First-principles data

HSE06-D3(BJ)//r2SCAN+rVV10 gives the reaction Co* + TiF4(g) → [1 Ti in Co's place, with 2 F adsorbed]* + CoF2(g) at a top Co atom (originally bonded to 5 O) on bare CoO(100) (1.42 nm² cell) (remark: not checked against measurements) a reaction energy of the conversion of 1.09 eV.
HSE06-D3(BJ)//r2SCAN+rVV10 gives the reaction Cu* + HfCl4(g) → [1 Hf in Cu's place, with 3 Cl adsorbed]* + CuCl(g) at a top Cu atom (originally bonded to 1 O) on bare Cu2O(111) (1.24 nm² cell) (remark: not checked against measurements; a state may be metastable) a reaction energy of the conversion of -2.11 eV.